Calculated properties

| Compound | System | Theory | Remark | VBM depth below vacuum [eV] |
|---|---|---|---|---|
| ordered W0.5Mo0.5Se2 | isolated sheet | PBE0@PBE | - | 5.74 |
| InSbTe3 | isolated sheet | DFT-PBEsol | doubtful | 4.85 |
| CdMnCl4 | sheet, +2.4% biaxial strain in its plane | DFT-PBEsol | - | 6.29 |
| GaTe | isolated sheet | HSE06@PBE | - | 5.65 |
| Ga2TeSe | sheet | DFT (LDA) | doubtful | 5.40 |
| SnHgSe2 | sheet | DFT (r2SCAN) | doubtful | 5.85 |
| PbO | isolated sheet, -0.5% in-plane biaxial strain | DFT-PBE | - | 4.62 |
| MoO3 | isolated sheet, +1.2% in-plane biaxial strain | HSE06@PBE | - | 9.66 |
| HfS2 | isolated sheet | DFT-PBE | - | 6.42 |
| Bi2Te3 | isolated sheet, +2.25% in-plane biaxial strain | DFT-PBE | - | 5.53 |
| In6Se5S | sheet, +2% uniaxial strain along a shortest lattice vector | hybrid DFT (HSE06) | - | 6.49 |
| BiTeI | sheet | PBEsol+D3 | doubtful | 5.54 |
| ordered BiScSe0.5Te2.5 | isolated sheet | HSE03 | doubtful | 4.93 |
| Sc2Ge2S5 | isolated sheet | DFT (LDA) | - | 6.04 |
| GaSe | isolated sheet | HSE06@PBE | - | 6.30 |
| Mg2SnSe6O | isolated sheet | DFT-PBE | doubtful | 6.09 |